Relaxed structures from a DFT study of GaAlAs2 (P-4m2) with Mg on 6.25% of the Ga sites (6.8×10²⁰ cm⁻³); ordered alloy, periodic array of neutral dopants, at the undoped r2SCAN lattice

They can include metastable forms, forms that only their symmetry keeps from distorting, and reference structures, such as a clean host or a free molecule. Many lattices were held, and may come from another functional.

A doped cell (16 Al, 32 As, 15 Ga and 1 Mg atoms), relaxed in r2SCAN on the undoped crystal's lattice:
64
Lattice="8.0284 8.0284 0 -8.0284 8.0284 0 0 8.0284 11.3381" pbc="T T T"
Ga 0 4.022 0.024
Ga 0 8.025 0
Ga -4.014 12.04 0
Ga 0.001 12.03 0.025
Ga 4.015 12.039 0.001
As -4.019 6.022 1.422
As 0 6.038 1.426
As 4.02 6.022 1.422
As -4.019 10.03 1.422
As 0.001 10.013 1.425
As 4.02 10.029 1.423
As 0.001 2.076 1.474
As 0.001 13.974 1.476
Al -2.011 6.023 2.832
Al 2.012 6.022 2.832
Al -2.011 10.028 2.832
Al 2.012 10.027 2.833
Al -6.033 10.058 2.842
Al 6.035 10.058 2.842
Al -1.995 14.02 2.842
Al 1.996 14.021 2.843
As -2.003 16.053 4.235
As 2.004 16.054 4.236
As -2.01 8.025 4.254
As 2.011 8.024 4.254
As -2.015 12.021 4.261
As 2.016 12.022 4.261
As -6.013 12.056 4.26
As 6.015 12.056 4.259
Ga 0 4.024 5.671
Ga 0.001 8.026 5.678
Ga -4.014 12.04 5.67
Ga 0.001 12.029 5.671
Ga 4.016 12.039 5.67
Ga -4.001 16.055 5.667
Ga 0 16.055 5.664
Ga 4.002 16.054 5.668
As 0 6.021 7.105
As -4.032 10.04 7.079
As 0.001 10.031 7.104
As 4.034 10.041 7.079
As -3.995 14.04 7.078
As 0.001 14.044 7.088
As 3.996 14.039 7.078
As 0.001 18.065 7.087
Al -2.033 10.021 8.497
Al 2.034 10.022 8.497
Al -2.002 14.042 8.508
Al 2.004 14.042 8.508
Al -5.994 14.058 8.497
Al 5.995 14.059 8.498
Al -2.001 18.065 8.509
Al 2.003 18.065 8.508
As -2.003 12.034 9.918
As 2.003 12.035 9.918
As -5.946 16.054 9.864
As -1.989 16.053 9.916
As 1.989 16.053 9.915
As 5.948 16.054 9.866
As -2.002 20.072 9.919
As 2.003 20.072 9.919
Mg -8.025 16.054 11.337
Ga -4.004 16.055 11.317
Ga 4.005 16.055 11.317
